Computed values

| Crystal | Case | Method | Remark | Energy of the transition state relative to the gas-phase reactant [eV] |
|---|---|---|---|---|
| reaction Rh(EtCp)(chd)* → Rh(cyclo[CH2CHCHCHCHCH])(EtCp)* + H* on Rh(111) precovered with 10.2 H per nm² | 1.57 nm² cell, chd: 1,3-cyclohexadiene | rev-vdW-DF2 | this method missed its lab check on clean surfaces' barriers; any barrier to entering the layer is left out | -0.58 |
| the reaction Ru(cymene)(tmm)* → Ru(cymene)* + tmm* on Ru(0001) precovered with 7.5 O per nm² | 1.59 nm² cell, cymene: p-cymene, tmm: trimethylenemethane | rev-vdW-DF2 | this method missed its lab check on clean surfaces' barriers; any barrier to entering the layer is left out; only an estimate, as no saddle converged | -1.36 |
| reaction Ir(EtCp)(chd)* → Ir(EtCp)* + chd* on Ir(211) precovered with 7.7 NH per nm² | 1.82 nm² cell, chd: 1,3-cyclohexadiene | RPBE//rev-vdW-DF2 | the barrier may be too high, as the path starts above the reactants' lowest state | 3.07 |
| reaction Mo(CH2CHCH2)Cp(CO)2* → Mo(cyclo[CCHCHCHCH])(CH2CHCH2)(CO)2* + H* on Mo(321) precovered with 1.8 (Cp) per nm² | 1.67 nm² of surface per periodic cell | r2SCAN+rVV10//rev-vdW-DF2 | the same calculation in rev-vdW-DF2 missed its lab check on clean surfaces' barriers | -4.89 |